Computed values

## SrMg2P2O8 (P-3)
rMS-RPBEl results
remark: doubtful
hole effective mass (harmonic mean over directions): 4.940 m_0

## BaVAsO6 (P312)
HLE16 results
remark: doubtful
hole effective mass (harmonic mean over directions): 2.710 m_0

## BrI (Cmcm)
PBEsol+D3(BJ) results
hole effective mass (harmonic mean over directions): 1.308 m_0

## ScAsO3 (R3m)
DFT-PBEsol results
hole effective mass (harmonic mean over directions): 1.806 m_0
G_Hill: 30.89 GPa
Hill Young's modulus EH: 83.16 GPa
elastic constant C11: 181.1 GPa
elastic constant C12: 105.2 GPa
elastic constant C13: 54.78 GPa

## CsKNiCl5 (Imm2)
r2SCAN+rVV10 results
hole effective mass (harmonic mean over directions): 1.592 m_0
maximum site-projected spin moment: 0.851 μB

## BaCuO4 (P-1)
DFT (r2SCAN) results
remark: doubtful
hole effective mass (harmonic mean over directions): 2.759 m_0

## ScSe2 (P-1), free-standing 2D crystal, number of layers: 1
DFT (r2SCAN) results
remark: doubtful
hole effective mass (harmonic mean over directions): 0.877 m_0

## Pb4O2SBr2 (C2/m), free-standing 2D crystal, number of layers: 1
rVV10 results
hole effective mass (harmonic mean over directions): 0.644 m_0

## Na2AgAsS4 (I-4)
DFT-PBEsol results
remark: doubtful: two programs disagree under PBEsol
hole effective mass (harmonic mean over directions): 2.503 m_0

## CdAlCl4 (P-1), free-standing 2D crystal, 2-layer-thick film
r2SCAN+D3(BJ) results
remark: doubtful
hole effective mass (harmonic mean over directions): 3.996 m_0

## AlPSiS (P3m1), sheet, 2 layers
DFT (LDA) results
hole effective mass (harmonic mean over directions): 3.579 m_0

## niobium(V) oxide (Nb2O5) (P2_1/m)
rev-vdW-DF2 results
hole effective mass (harmonic mean over directions): 5.371 m_0

## KPbF2Br (Cmcm)
DFT-PBEsol results
hole effective mass (harmonic mean over directions): 1.976 m_0
G_Hill: 9.30 GPa
Hill Young's modulus EH: 25.01 GPa
ν_VRH: 0.344
polycrystalline longitudinal elastic wave velocity vl: 2.680 km/s

## SnSiO4 (P6_3)
DFT (r2SCAN) results
hole effective mass (harmonic mean over directions): 3.025 m_0

## HgZnS2 (Cm)
DFT-PBEsol results
hole effective mass (harmonic mean over directions): 0.179 m_0
G_Hill: 23.62 GPa
Hill Young's modulus EH: 63.56 GPa
ν_VRH: 0.346
polycrystalline longitudinal elastic wave velocity vl: 4.010 km/s

## HgMg2SeSTe (Cm)
DFT (r2SCAN) results
hole effective mass (harmonic mean over directions): 0.250 m_0
excess enthalpy over a mechanical mixture of P3m1 HgMg2Se2Te and P3m1 HgMg2S2Te: -1.515 meV per atom